First-principles data

Calculations on a neutral missing oxygen atom in NiBa3O4 (R-3, rhombohedral) (O-rich conditions) with r²SCAN+U yield a defect formation energy of 4.02 eV.
Calculations on calcite-type SrCO3 (R-3c, rhombohedral) with r²SCAN yield a calculated band gap of 5.34 eV.
With HSE06, we obtain for CsCaYTe3 (P21/m) a calculated band gap of 1.99 eV.
Calculations on Zn2Au3Y (P-3m1, trigonal) with r²SCAN yield a net moment of 0.00 μB per atom.